DFT results

r²SCAN predicts that ReSc3Te2Y3 (space group P-62m) has a current spin polarization (I_maj − I_min)/(I_maj + I_min) of 0.0 %, a minimum directional plasma frequency of 1.64 eV, a plasma frequency maximized over polarization directions of 1.97 eV, a ρλ figure of merit of 38.4 10⁻¹⁶ Ω m², a minimum ρλ over the transport axes of 28.8 10⁻¹⁶ Ω m² and a (ρλ)_max (worst axis) of 46.2 10⁻¹⁶ Ω m².